{"compound": "SiH3SiH2 on the (321) surface of molybdenum precovered with 6.3 iodine atoms per nm²", "system": "simulation cell of 1.11 nm² in the surface plane", "method": "rev-vdW-DF2", "remark": "the layer rearranges into a higher form than its reference, and a lower one may exist; an adsorbate has partly split", "net Bader charge on the adsorbate [e]": -0.60, "work function change on adsorption [eV]": -0.04, "highest harmonic wavenumber of the adsorbate [cm-1]": 2103}